Relaxed structures from a DFT study of these cases:
- tricarbonyl(trimethylenemethane)ruthenium adsorbed on a full inhibitor layer of aniline (bound by aniline → C6H6N* + ½ H2; 3.9 per nm²) on Mo(110), with half a layer of O in threefold hollows (2×1)
- the reaction Ru(tmm)(CO)3 → RuC6H6O2* + CO* (Ru(tmm)(CO)3 = tricarbonyl(trimethylenemethane)ruthenium) at a full inhibitor layer of aniline (bound by aniline → C6H6N* + ½ H2; 3.9 per nm²) on Mo(110), with half a layer of O in threefold hollows (2×1)
- tricarbonyl(trimethylenemethane)ruthenium adsorbed on a full inhibitor layer of aniline (bound by aniline → C6H6N* + ½ H2; 3.9 per nm²), less one molecule per cell, on Mo(110), with half a layer of O in threefold hollows (2×1)
- the reaction Ru(tmm)(CO)3 → RuC6H6O2* + CO* (Ru(tmm)(CO)3 = tricarbonyl(trimethylenemethane)ruthenium) at a full inhibitor layer of aniline (bound by aniline → C6H6N* + ½ H2; 3.9 per nm²), less one molecule per cell, on Mo(110), with half a layer of O in threefold hollows (2×1)

They can include metastable forms and reference structures, such as a clean host or a free molecule. Learned potentials proposed many of the starting structures, and made any amorphous part.

A slab (C49H48Mo104N7O16Ru), relaxed in r2SCAN+rVV10 with the first 52 atoms held:
225
Lattice="13.7045 0 0 -5.4097 13.2607 0 0 0 30" pbc="T T F"
Mo 2.164 0.51 6
Mo 9.016 0.51 6
Mo -0.361 1.53 6
Mo 6.492 1.53 6
Mo 3.967 2.55 6
Mo 10.819 2.55 6
Mo 1.443 3.57 6
Mo 8.295 3.57 6
Mo -1.082 4.59 6
Mo 5.77 4.59 6
Mo 3.246 5.61 6
Mo 10.098 5.61 6
Mo 0.721 6.63 6
Mo 7.573 6.63 6
Mo -1.803 7.65 6
Mo 5.049 7.65 6
Mo 2.525 8.671 6
Mo 9.377 8.671 6
Mo 0 9.691 6
Mo 6.852 9.691 6
Mo -2.525 10.711 6
Mo 4.328 10.711 6
Mo 1.803 11.731 6
Mo 8.655 11.731 6
Mo -0.721 12.751 6
Mo 6.131 12.751 6
Mo 0 0 8.223
Mo 6.852 0 8.223
Mo 4.328 1.02 8.223
Mo 11.18 1.02 8.223
Mo 1.803 2.04 8.223
Mo 8.655 2.04 8.223
Mo -0.721 3.06 8.223
Mo 6.131 3.06 8.223
Mo 3.606 4.08 8.223
Mo 10.459 4.08 8.223
Mo 1.082 5.1 8.223
Mo 7.934 5.1 8.223
Mo -1.443 6.12 8.223
Mo 5.41 6.12 8.223
Mo 2.885 7.14 8.223
Mo 9.737 7.14 8.223
Mo 0.361 8.161 8.223
Mo 7.213 8.161 8.223
Mo -2.164 9.181 8.223
Mo 4.688 9.181 8.223
Mo 2.164 10.201 8.223
Mo 9.016 10.201 8.223
Mo -0.361 11.221 8.223
Mo 6.492 11.221 8.223
Mo -2.885 12.241 8.223
Mo 3.967 12.241 8.223
Mo 2.201 0.521 10.424
Mo -0.361 1.533 10.443
Mo 3.998 2.567 10.447
Mo 10.857 2.561 10.424
Mo 8.29 3.572 10.443
Mo -1.05 4.603 10.448
Mo 5.811 4.605 10.418
Mo 3.24 5.618 10.441
Mo 0.758 6.634 10.428
Mo 7.606 6.641 10.449
Mo -1.805 7.648 10.447
Mo 9.413 8.672 10.423
Mo 6.849 9.685 10.442
Mo 4.358 10.715 10.428
Mo 1.801 11.736 10.43
Mo 9.026 0.514 10.465
Mo 6.485 1.548 10.465
Mo 1.437 3.564 10.487
Mo 10.092 5.605 10.485
Mo 5.038 7.652 10.489
Mo 2.549 8.684 10.453
Mo -0.013 9.694 10.496
Mo -2.501 10.721 10.468
Mo 8.671 11.732 10.469
Mo -0.714 12.756 10.476
Mo 6.138 12.762 10.461
Mo 3.79 4.055 12.535
Mo -1.262 6.084 12.545
Mo 7.396 8.121 12.542
Mo 8.819 2.002 12.572
Mo 2.337 10.178 12.557
Mo 9.003 10.204 12.645
Mo 3.972 12.253 12.634
Mo -5.255 13.226 12.588
Mo 11.27 1.058 12.723
Mo 1.763 2.073 12.656
Mo -0.755 3.041 12.74
Mo 6.213 3.062 12.747
Mo 10.432 4.1 12.655
Mo 7.899 5.057 12.735
Mo 5.376 6.134 12.658
Mo 2.842 7.099 12.747
Mo 0.332 8.166 12.665
Mo -2.225 9.135 12.748
Mo -0.235 11.185 12.735
Mo 6.441 11.177 12.721
Mo -2.809 12.29 12.718
Mo 1.394 13.245 12.734
Mo 4.286 1.006 12.756
Mo 1.15 5.124 12.779
Mo 9.794 7.153 12.777
Mo 4.754 9.197 12.782
O 8.484 0.431 13.793
O 3.367 2.553 13.792
O -1.678 4.564 13.812
O 6.972 6.583 13.799
O 1.94 8.64 13.808
O -3.137 10.641 13.837
O 8.1 11.633 13.797
O 5.528 12.667 13.83
O 5.914 1.438 13.905
O 0.893 3.432 13.882
O 9.545 5.457 13.875
O 4.497 7.506 13.875
O -0.577 9.53 13.865
N 12.323 1.8 14.434
H 2.051 11.426 14.448
N 1.095 11.813 14.365
N 7.284 3.836 14.456
N 2.193 5.913 14.483
N -2.93 7.963 14.494
N 5.837 9.981 14.46
N -1.89 13.124 14.46
H -0.493 1.397 14.744
H 8.177 3.436 14.75
H 3.067 5.485 14.791
H 6.705 9.53 14.758
H -2.075 7.545 14.861
H -1.071 12.674 14.867
H 4.688 3.673 15.179
H -0.391 5.711 15.229
H 9.868 1.135 15.341
H 8.248 7.405 15.286
H -4.354 12.43 15.302
H 3.364 9.578 15.484
C 2.796 0.4 15.574
C 11.671 2.279 15.612
C 6.677 4.363 15.628
C 1.58 6.48 15.632
C 10.057 8.535 15.589
C 5.27 10.569 15.632
C 0.743 12.044 15.747
H 7.074 0.717 15.839
C 8.729 8.194 15.849
C 10.377 1.876 15.942
C 5.304 4.253 15.856
C 0.214 6.338 15.874
C -3.907 13.232 15.874
H -0.106 10.102 15.961
C 3.967 10.29 16.039
H 7.063 11.654 16.058
H 4.419 1.659 16.169
H -0.334 3.445 16.202
H -1.998 9.748 16.193
C 3.413 1.337 16.403
H 8.54 5.093 16.405
H 3.422 7.307 16.355
C -3.016 9.465 16.416
C 6.058 11.436 16.397
C 1.142 13.213 16.398
C 12.363 3.143 16.465
C 0.108 11.034 16.467
C 7.474 5.006 16.581
C 2.362 7.189 16.55
C 8.041 8.796 16.901
C 0.824 0.508 16.966
C 4.732 4.812 16.994
C -0.365 6.919 16.999
C 9.771 2.361 17.098
H 7.013 8.509 17.095
H 13.521 0.173 17.184
H 3.663 4.716 17.153
H -1.426 6.789 17.169
C 3.463 10.874 17.2
H 8.768 2.034 17.35
C 2.742 1.846 17.504
C -3.703 10.065 17.46
H 2.455 10.642 17.516
C 5.546 12.016 17.545
C 11.755 3.614 17.618
C 6.269 0.118 17.748
C 6.896 5.552 17.718
C 1.783 7.746 17.681
C 8.669 9.74 17.703
C 1.438 1.448 17.783
C -0.183 11.216 17.814
C 10.453 3.233 17.936
C 5.521 5.473 17.926
C 0.414 7.622 17.908
O 10.134 6.42 17.966
C 4.243 11.74 17.951
H 3.242 2.563 18.145
H -3.204 10.816 18.063
H 6.157 12.702 18.123
H 6.568 1.036 18.244
H -1.406 4.298 18.261
H 7.522 6.061 18.441
H 2.406 8.291 18.381
H -0.684 10.428 18.362
H 8.122 10.224 18.503
C 0.186 12.391 18.457
H 0.907 1.862 18.632
H 9.971 3.616 18.828
H 5.074 5.915 18.808
H -0.038 8.058 18.792
H 3.838 12.199 18.845
C 10.119 6.805 19.042
H -0.048 12.532 19.506
O -2.04 9.95 20.547
C -2.644 8.982 20.643
C 8.345 8.081 20.84
O 7.278 8.495 20.834
H -1.621 5.276 20.867
Ru 10.109 7.342 20.875
H 9.756 4.51 21.092
C -1.852 6.097 21.536
C 9.569 5.349 21.751
H -1.007 6.674 21.89
H 8.622 5.342 22.275
C 10.687 6.003 22.359
C 10.368 7.185 23.098
H -2.527 7.789 23.489
H 9.438 7.217 23.652

A slab (C49H48Mo104N7O16Ru), relaxed in r2SCAN+rVV10 with the first 52 atoms held:
225
Lattice="13.7045 0 0 -5.4097 13.2607 0 0 0 30" pbc="T T F"
Mo 2.164 0.51 6
Mo 9.016 0.51 6
Mo -0.361 1.53 6
Mo 6.492 1.53 6
Mo 3.967 2.55 6
Mo 10.819 2.55 6
Mo 1.443 3.57 6
Mo 8.295 3.57 6
Mo -1.082 4.59 6
Mo 5.77 4.59 6
Mo 3.246 5.61 6
Mo 10.098 5.61 6
Mo 0.721 6.63 6
Mo 7.573 6.63 6
Mo -1.803 7.65 6
Mo 5.049 7.65 6
Mo 2.525 8.671 6
Mo 9.377 8.671 6
Mo 0 9.691 6
Mo 6.852 9.691 6
Mo -2.525 10.711 6
Mo 4.328 10.711 6
Mo 1.803 11.731 6
Mo 8.655 11.731 6
Mo -0.721 12.751 6
Mo 6.131 12.751 6
Mo 0 0 8.223
Mo 6.852 0 8.223
Mo 4.328 1.02 8.223
Mo 11.18 1.02 8.223
Mo 1.803 2.04 8.223
Mo 8.655 2.04 8.223
Mo -0.721 3.06 8.223
Mo 6.131 3.06 8.223
Mo 3.606 4.08 8.223
Mo 10.459 4.08 8.223
Mo 1.082 5.1 8.223
Mo 7.934 5.1 8.223
Mo -1.443 6.12 8.223
Mo 5.41 6.12 8.223
Mo 2.885 7.14 8.223
Mo 9.737 7.14 8.223
Mo 0.361 8.161 8.223
Mo 7.213 8.161 8.223
Mo -2.164 9.181 8.223
Mo 4.688 9.181 8.223
Mo 2.164 10.201 8.223
Mo 9.016 10.201 8.223
Mo -0.361 11.221 8.223
Mo 6.492 11.221 8.223
Mo -2.885 12.241 8.223
Mo 3.967 12.241 8.223
Mo 2.199 0.52 10.423
Mo -0.363 1.532 10.444
Mo 3.996 2.567 10.447
Mo 10.856 2.56 10.423
Mo 8.289 3.572 10.443
Mo -1.052 4.601 10.447
Mo 5.81 4.604 10.416
Mo 3.239 5.618 10.441
Mo 0.758 6.633 10.427
Mo 7.604 6.64 10.449
Mo -1.805 7.647 10.447
Mo 9.412 8.67 10.423
Mo 6.849 9.683 10.442
Mo 4.359 10.714 10.427
Mo 1.8 11.736 10.429
Mo 9.025 0.513 10.467
Mo 6.484 1.549 10.466
Mo 1.436 3.564 10.488
Mo 10.092 5.604 10.487
Mo 5.038 7.651 10.49
Mo 2.549 8.683 10.453
Mo -0.014 9.694 10.495
Mo -2.502 10.721 10.471
Mo 8.669 11.731 10.47
Mo -0.716 12.757 10.475
Mo 6.137 12.762 10.463
Mo 3.793 4.055 12.535
Mo -1.258 6.082 12.546
Mo 7.399 8.119 12.544
Mo 8.821 2.001 12.573
Mo 2.339 10.176 12.551
Mo 9.006 10.203 12.645
Mo 3.973 12.251 12.636
Mo -5.255 13.227 12.588
Mo 11.267 1.062 12.728
Mo 1.764 2.072 12.656
Mo -0.754 3.039 12.742
Mo 6.21 3.066 12.749
Mo 10.435 4.099 12.656
Mo 7.903 5.058 12.733
Mo 5.379 6.134 12.658
Mo 2.844 7.1 12.745
Mo 0.333 8.167 12.665
Mo -2.221 9.135 12.748
Mo -0.235 11.185 12.735
Mo 6.443 11.175 12.721
Mo -2.811 12.294 12.722
Mo 1.394 13.241 12.736
Mo 4.287 1.007 12.755
Mo 1.148 5.125 12.779
Mo 9.794 7.155 12.778
Mo 4.755 9.196 12.783
O 8.484 0.429 13.793
O 3.369 2.554 13.791
O -1.675 4.563 13.813
O 6.974 6.582 13.799
O 1.942 8.641 13.808
O -3.133 10.642 13.835
O 8.101 11.632 13.797
O 5.534 12.665 13.828
O 5.918 1.439 13.902
O 0.896 3.433 13.881
O 9.549 5.458 13.874
O 4.499 7.504 13.874
O -0.573 9.534 13.867
N 12.322 1.802 14.44
N 1.087 11.823 14.37
N 7.289 3.834 14.455
N 2.197 5.91 14.48
N -2.925 7.965 14.494
N 5.839 9.978 14.462
H 2.033 11.416 14.457
N -1.892 13.128 14.463
H 8.184 3.436 14.748
H -0.495 1.398 14.754
H 3.072 5.486 14.79
H 6.708 9.529 14.759
H -2.068 7.551 14.859
H -1.075 12.677 14.871
H 4.694 3.679 15.179
H -0.386 5.708 15.227
H 9.878 1.105 15.346
H 8.252 7.405 15.281
H -4.353 12.424 15.304
H 3.357 9.602 15.478
C 2.79 0.405 15.573
C 11.66 2.282 15.612
C 6.685 4.363 15.627
C 1.583 6.483 15.626
C 10.063 8.531 15.592
C 5.275 10.57 15.633
H 7.067 0.737 15.834
C 0.735 12.063 15.751
C 10.371 1.862 15.941
C 5.312 4.257 15.856
C 0.217 6.343 15.867
C 8.735 8.187 15.851
C -3.912 13.232 15.872
H -0.118 10.124 15.971
C 3.966 10.308 16.034
H 7.081 11.628 16.07
H 4.402 1.678 16.167
H -0.367 3.479 16.2
H -1.994 9.742 16.203
H 3.425 7.315 16.345
C 3.398 1.352 16.398
H 8.55 5.094 16.401
C -3.01 9.454 16.426
C 6.071 11.424 16.404
C 1.134 13.236 16.397
C 12.332 3.167 16.458
C 2.364 7.201 16.538
C 0.098 11.058 16.475
C 7.483 5.007 16.578
C 8.05 8.777 16.912
C 0.81 0.513 16.956
C 4.742 4.819 16.994
C -0.366 6.941 16.981
C 9.748 2.356 17.084
H -1.428 6.817 17.148
H 7.021 8.488 17.103
H 13.508 0.174 17.171
H 3.673 4.726 17.153
C 3.464 10.901 17.192
H 8.749 2.016 17.333
C 2.718 1.867 17.492
C -3.695 10.04 17.48
H 2.451 10.683 17.504
C 5.562 12.012 17.549
C 11.706 3.648 17.599
C 6.259 0.148 17.745
C 6.908 5.555 17.714
C 1.781 7.776 17.657
C 8.68 9.708 17.727
C 1.414 1.464 17.767
C -0.196 11.247 17.82
C 10.408 3.254 17.912
C 5.534 5.479 17.924
C 0.411 7.661 17.879
C 4.253 11.756 17.947
O 10.105 6.48 18.049
H 3.21 2.592 18.129
H -3.195 10.785 18.09
H 6.18 12.687 18.13
H 6.556 1.067 18.238
H -1.47 4.351 18.234
H 7.538 6.066 18.434
H 2.401 8.333 18.351
H -0.7 10.462 18.371
H 8.136 10.18 18.538
C 0.173 12.425 18.458
H 0.876 1.884 18.608
H 9.909 3.648 18.79
H 5.088 5.922 18.807
H -0.046 8.114 18.751
H 3.849 12.222 18.838
C 10.331 6.819 19.117
H -0.065 12.572 19.505
H -0.7 5.696 20.247
O -2.106 10.148 20.585
C -2.47 9.068 20.694
H 11.001 4.404 20.882
Ru 10.705 7.25 20.942
C -0.93 6.386 21.049
H -0.163 7.115 21.279
C 8.886 7.61 21.41
C 10.81 5.128 21.665
O 7.799 7.807 21.706
C -1.822 5.974 22.089
H 10.037 4.869 22.377
C -2.186 6.999 23.016
H -1.447 7.741 23.29
H 10.76 6.785 23.759

A slab (C42H42Mo104N7O13), relaxed in r2SCAN+rVV10 with the first 52 atoms held:
208
Lattice="13.7045 0 0 -5.4097 13.2607 0 0 0 27.5" pbc="T T F"
Mo 2.164 0.51 6
Mo 9.016 0.51 6
Mo -0.361 1.53 6
Mo 6.492 1.53 6
Mo 3.967 2.55 6
Mo 10.819 2.55 6
Mo 1.443 3.57 6
Mo 8.295 3.57 6
Mo -1.082 4.59 6
Mo 5.77 4.59 6
Mo 3.246 5.61 6
Mo 10.098 5.61 6
Mo 0.721 6.63 6
Mo 7.573 6.63 6
Mo -1.803 7.65 6
Mo 5.049 7.65 6
Mo 2.525 8.671 6
Mo 9.377 8.671 6
Mo 0 9.691 6
Mo 6.852 9.691 6
Mo -2.525 10.711 6
Mo 4.328 10.711 6
Mo 1.803 11.731 6
Mo 8.655 11.731 6
Mo -0.721 12.751 6
Mo 6.131 12.751 6
Mo 0 0 8.223
Mo 6.852 0 8.223
Mo 4.328 1.02 8.223
Mo 11.18 1.02 8.223
Mo 1.803 2.04 8.223
Mo 8.655 2.04 8.223
Mo -0.721 3.06 8.223
Mo 6.131 3.06 8.223
Mo 3.606 4.08 8.223
Mo 10.459 4.08 8.223
Mo 1.082 5.1 8.223
Mo 7.934 5.1 8.223
Mo -1.443 6.12 8.223
Mo 5.41 6.12 8.223
Mo 2.885 7.14 8.223
Mo 9.737 7.14 8.223
Mo 0.361 8.161 8.223
Mo 7.213 8.161 8.223
Mo -2.164 9.181 8.223
Mo 4.688 9.181 8.223
Mo 2.164 10.201 8.223
Mo 9.016 10.201 8.223
Mo -0.361 11.221 8.223
Mo 6.492 11.221 8.223
Mo -2.885 12.241 8.223
Mo 3.967 12.241 8.223
Mo 2.211 0.516 10.425
Mo -0.35 1.518 10.448
Mo 10.862 2.548 10.433
Mo 3.994 2.575 10.446
Mo 8.305 3.564 10.435
Mo 5.808 4.607 10.409
Mo 3.235 5.624 10.444
Mo 0.729 6.629 10.445
Mo 7.598 6.634 10.442
Mo -1.789 7.639 10.437
Mo 2.548 8.688 10.447
Mo 9.383 8.658 10.435
Mo 6.873 9.677 10.432
Mo 4.348 10.704 10.409
Mo 1.808 11.749 10.427
Mo 9.031 0.51 10.469
Mo 6.488 1.557 10.477
Mo 1.43 3.571 10.493
Mo -1.059 4.591 10.457
Mo 10.11 5.612 10.499
Mo 5.063 7.654 10.496
Mo 0.009 9.699 10.474
Mo -2.501 10.712 10.474
Mo 8.689 11.726 10.464
Mo 6.137 12.745 10.481
Mo -0.713 12.763 10.48
Mo 3.813 4.064 12.532
Mo 8.845 2 12.579
Mo 5.41 6.137 12.643
Mo 0.385 8.202 12.621
Mo -2.179 9.223 12.628
Mo 2.364 10.198 12.553
Mo 9.04 10.221 12.645
Mo 6.477 11.252 12.611
Mo 3.978 12.241 12.637
Mo -5.211 13.244 12.583
Mo 1.778 2.09 12.662
Mo 6.22 3.066 12.732
Mo 10.468 4.096 12.652
Mo 7.896 5.1 12.715
Mo -1.276 6.172 12.723
Mo 9.824 7.168 12.708
Mo 7.396 8.193 12.714
Mo 4.813 9.183 12.71
Mo -0.209 11.207 12.719
Mo -2.801 12.309 12.75
Mo 1.411 13.256 12.743
Mo 4.296 1.024 12.762
Mo 11.271 1.051 12.753
Mo -0.76 3.039 12.755
Mo 1.098 5.149 12.77
Mo 2.839 7.091 12.759
O 8.514 0.425 13.809
O 3.387 2.585 13.798
O 9.538 5.487 13.804
O 7.014 6.542 13.844
O 4.493 7.506 13.815
O 1.979 8.666 13.796
O -0.574 9.533 13.835
O 8.084 11.621 13.793
O 5.562 12.588 13.832
O 5.932 1.45 13.906
O 0.902 3.45 13.875
O -1.655 4.515 13.857
O -3.1 10.602 13.856
N -2.368 7.365 14.326
N 6.292 9.299 14.334
N 12.382 1.727 14.43
N 7.412 3.753 14.39
H -1.677 8.114 14.44
N 1.057 11.812 14.384
N 2.201 5.876 14.472
H 6.906 10.095 14.535
H 2.027 11.466 14.453
N -1.892 13.168 14.467
H 8.325 3.32 14.564
H -0.407 1.324 14.665
H 2.957 5.227 14.684
H -1.07 12.715 14.861
H 5.056 4.932 15.05
H 0.676 8.006 15.373
H -4.339 12.486 15.353
H 3.933 9.781 15.482
C 2.826 0.444 15.6
H 10.29 0.472 15.576
C 11.781 2.015 15.705
C 6.884 3.995 15.677
C 1.537 6.057 15.719
C -2.895 7.284 15.665
C 5.874 8.88 15.654
H 10.835 5.147 15.834
H -3.001 9.43 15.801
C 0.689 12.04 15.761
C 1.546 0.002 15.939
C 5.644 4.594 15.898
H -0.711 10.419 15.85
H 7.43 0.452 15.959
H -0.525 3.585 16.134
C 0.771 7.177 16.057
H 7.722 7.879 16.095
C 4.614 9.239 16.132
C 10.725 1.244 16.194
H 4.469 1.709 16.151
C 10.609 6.078 16.331
C -3.141 8.493 16.33
C 3.477 1.367 16.42
H 2.24 4.142 16.395
C -0.241 11.221 16.404
C 12.361 2.989 16.52
C 6.751 8.176 16.473
C 1.313 13.071 16.472
H 8.622 3.158 16.626
C 1.683 5.034 16.665
C 7.646 3.606 16.785
C 0.914 0.497 17.077
C 5.174 4.787 17.189
H 13.624 0.147 17.332
H 4.223 5.283 17.338
C 0.182 7.264 17.313
C 4.228 8.89 17.417
C 10.28 1.424 17.499
C 2.849 1.837 17.565
C 10.157 6.093 17.645
H -0.41 8.14 17.555
C 10.119 8.492 17.645
C -0.555 11.444 17.741
C 6.41 0.014 17.808
C 11.902 3.167 17.817
C 6.363 7.84 17.764
H 3.24 9.164 17.771
H 9.478 0.796 17.874
C 1.564 1.413 17.893
C 1.11 5.142 17.922
C 7.168 3.787 18.072
H -3.789 9.436 18.139
H 3.371 2.548 18.196
H 10.004 5.149 18.153
C 5.105 8.19 18.239
H -1.289 10.809 18.224
H 6.88 0.831 18.343
C 10.868 2.38 18.317
C 5.925 4.374 18.283
C 0.349 6.258 18.255
C 9.913 7.289 18.309
H -1.345 3.928 18.436
H 7.048 7.278 18.388
C 0.067 12.465 18.447
H 1.245 4.335 18.634
H 1.071 1.789 18.782
H 7.779 3.475 18.913
H -0.113 6.34 19.232
H 4.804 7.911 19.242
H 10.528 2.512 19.338
H 5.554 4.53 19.289
H 9.56 7.282 19.334
H -0.183 12.64 19.487

A slab (C49H48Mo104N7O16Ru), relaxed in r2SCAN+rVV10 with the first 52 atoms held:
225
Lattice="13.7045 0 0 -5.4097 13.2607 0 0 0 30" pbc="T T F"
Mo 2.164 0.51 6
Mo 9.016 0.51 6
Mo -0.361 1.53 6
Mo 6.492 1.53 6
Mo 3.967 2.55 6
Mo 10.819 2.55 6
Mo 1.443 3.57 6
Mo 8.295 3.57 6
Mo -1.082 4.59 6
Mo 5.77 4.59 6
Mo 3.246 5.61 6
Mo 10.098 5.61 6
Mo 0.721 6.63 6
Mo 7.573 6.63 6
Mo -1.803 7.65 6
Mo 5.049 7.65 6
Mo 2.525 8.671 6
Mo 9.377 8.671 6
Mo 0 9.691 6
Mo 6.852 9.691 6
Mo -2.525 10.711 6
Mo 4.328 10.711 6
Mo 1.803 11.731 6
Mo 8.655 11.731 6
Mo -0.721 12.751 6
Mo 6.131 12.751 6
Mo 0 0 8.223
Mo 6.852 0 8.223
Mo 4.328 1.02 8.223
Mo 11.18 1.02 8.223
Mo 1.803 2.04 8.223
Mo 8.655 2.04 8.223
Mo -0.721 3.06 8.223
Mo 6.131 3.06 8.223
Mo 3.606 4.08 8.223
Mo 10.459 4.08 8.223
Mo 1.082 5.1 8.223
Mo 7.934 5.1 8.223
Mo -1.443 6.12 8.223
Mo 5.41 6.12 8.223
Mo 2.885 7.14 8.223
Mo 9.737 7.14 8.223
Mo 0.361 8.161 8.223
Mo 7.213 8.161 8.223
Mo -2.164 9.181 8.223
Mo 4.688 9.181 8.223
Mo 2.164 10.201 8.223
Mo 9.016 10.201 8.223
Mo -0.361 11.221 8.223
Mo 6.492 11.221 8.223
Mo -2.885 12.241 8.223
Mo 3.967 12.241 8.223
Mo 2.194 0.51 10.409
Mo -0.367 1.516 10.426
Mo 3.985 2.56 10.444
Mo 10.847 2.562 10.414
Mo 8.307 3.578 10.422
Mo -1.061 4.597 10.431
Mo 5.807 4.584 10.402
Mo 3.25 5.608 10.422
Mo 0.736 6.638 10.448
Mo 5.085 7.582 10.383
Mo -1.781 7.653 10.431
Mo 2.559 8.685 10.449
Mo 4.347 10.713 10.428
Mo 8.668 11.736 10.446
Mo 9.014 0.537 10.455
Mo 6.477 1.554 10.475
Mo 1.419 3.571 10.474
Mo 10.12 5.624 10.502
Mo 7.611 6.631 10.459
Mo 9.361 8.663 10.478
Mo 0.043 9.703 10.491
Mo 6.896 9.694 10.455
Mo -2.506 10.706 10.491
Mo 1.821 11.75 10.485
Mo 6.09 12.74 10.522
Mo -0.715 12.753 10.49
Mo 3.78 4.072 12.527
Mo 4.944 8.889 12.55
Mo -5.27 13.216 12.521
Mo 1.754 2.092 12.621
Mo 8.805 2.066 12.556
Mo 10.473 4.113 12.642
Mo 5.441 6.098 12.623
Mo -2.183 9.266 12.621
Mo 2.384 10.213 12.628
Mo 11.271 1.093 12.739
Mo -0.768 3.091 12.705
Mo 6.214 3.06 12.712
Mo 1.156 5.125 12.729
Mo 7.905 5.093 12.712
Mo -1.28 6.177 12.72
Mo 2.847 7.142 12.712
Mo 0.378 8.216 12.651
Mo 9.011 10.146 12.749
Mo -2.882 12.309 12.732
Mo 6.747 0.037 12.801
Mo 4.234 1.034 12.757
Mo 9.927 7.113 12.756
Mo 7.356 8.133 12.786
Mo -0.225 11.226 12.774
Mo 6.254 11.228 12.799
Mo 3.875 12.433 12.781
C 4.348 10.522 13.6
O 7.936 11.681 13.739
O 3.34 2.596 13.772
O 0.882 3.448 13.83
O -1.636 4.52 13.85
O 9.525 5.456 13.843
O 1.951 8.607 13.827
O 8.392 0.629 13.88
O 5.827 1.512 13.912
O 6.977 6.477 13.893
O 4.492 7.427 13.859
O -0.589 9.53 13.862
O -3.065 10.627 13.878
O 5.51 12.808 13.919
N 2.399 5.732 14.329
N 3.34 0.004 14.43
N 12.437 1.763 14.382
N 7.422 3.704 14.371
H 3.377 5.423 14.403
N -2.254 7.191 14.426
H 8.372 3.346 14.525
H -1.747 8.074 14.488
N 8.145 9.109 14.479
O 3.565 11.035 14.542
N 0.843 12.001 14.491
H -0.33 1.392 14.565
H 7.404 9.794 14.652
H 1.727 11.532 14.688
H -1.294 12.771 14.871
H 4.836 3.966 15.176
H 9.933 1.212 15.338
H -4.478 12.464 15.295
H 5.731 9.073 15.446
H 0.018 5.14 15.529
C 2.614 0.508 15.563
C 11.907 2.027 15.68
C 6.926 3.923 15.678
H 10.551 4.879 15.702
C 2.021 5.931 15.687
C -2.345 6.865 15.817
C 8.569 8.829 15.827
C 0.352 12.328 15.81
H 7.759 6.841 15.916
H -0.974 10.653 15.879
C -3.999 13.179 15.948
H 7.001 0.807 16.013
C 10.612 1.663 16.049
C 5.569 4.046 15.97
H -4.24 10.757 16.036
H 6.385 11.528 15.952
H 4.134 1.915 16.092
H 3.946 6.723 16.135
C 0.781 5.545 16.183
H 0.063 2.859 16.349
H -1.435 8.752 16.299
C 3.207 1.453 16.396
C 10.869 5.674 16.352
C -0.575 11.493 16.434
C 6.28 0.164 16.502
H 8.896 3.853 16.518
C 8.184 7.661 16.48
C 5.349 9.046 16.458
C -0.936 2.559 16.643
C 2.994 6.428 16.554
C 9.122 9.879 16.559
C 7.841 3.958 16.736
C -1.869 7.844 16.703
H 5.114 8.062 16.835
Ru 3.824 10.642 16.838
C 5.952 11.361 16.933
C 2.209 9.657 16.964
O 1.216 9.096 17.112
C 0.87 0.177 17.201
C 5.146 4.193 17.284
C 10.214 1.773 17.376
C 5.72 10.042 17.404
H 4.088 4.274 17.484
C 0.548 5.621 17.549
H 8.252 12.936 17.497
C 2.652 1.722 17.64
H 9.216 1.463 17.655
C 10.788 5.524 17.731
C -0.963 11.736 17.744
H 6.091 12.16 17.651
C 5.879 0.402 17.808
H -0.41 5.3 17.928
C 2.745 6.514 17.912
C 8.265 7.601 17.866
C 9.187 9.813 17.941
C 3.218 12.066 17.884
C 12.365 2.652 17.964
C 7.415 4.099 18.045
C 1.509 1.058 18.064
H 10.381 4.605 18.127
C -1.926 7.671 18.071
H -1.68 11.073 18.216
H 6.292 1.252 18.339
C 11.094 2.236 18.344
H 3.148 2.422 18.301
C 6.059 4.224 18.329
C 1.52 6.099 18.419
H 7.934 6.7 18.368
C -0.433 12.815 18.439
H -4.125 10.659 18.495
C -2.477 6.511 18.599
H 3.515 6.896 18.574
C 8.729 8.681 18.603
C 4.888 9.982 18.584
H -0.649 3.046 18.701
H -1.54 8.45 18.719
H 8.148 4.109 18.844
O 3.055 12.764 18.794
H 4.589 9.006 18.949
H 1.102 1.244 19.05
H 5.009 10.744 19.347
H 10.785 2.287 19.382
H 5.717 4.331 19.352
H 1.316 6.157 19.482
H -0.734 13.006 19.462
H -2.553 6.373 19.671
H 8.757 8.63 19.685
